Within SevenNet-l3i5 (machine-learned potential), Co₃FeGe [Cmcm] is found to have a cell volume per atom of 11.5 Å³ per atom.

SnCoSc₂ [P4/mmm] was studied in r²SCAN (remark: doubtful: it relaxed to a cell whose proportions differ from the given one's by over 8%), where its cell volume per atom equals 19.2 Å³ per atom.